Simulation summary

compound; symmetry; method; result
orthorhombic LiSrSb; Pnma; r²SCAN+rVV10; "Sb 5s orbital occupancy per atom 1.7; DOS-weighted average of E − E_VBM over occupied Sb 5s states -8.61 eV; Sb 5p orbital occupancy per atom 4.9; DOS-weighted average of E − E_VBM over occupied Sb 5p states -1.75 eV"
monoclinic GaHPo; Cm; r²SCAN+rVV10; "Po 6p orbital occupancy per atom 4.1; DOS-weighted average of E − E_VBM over occupied Po 6p states -2.16 eV"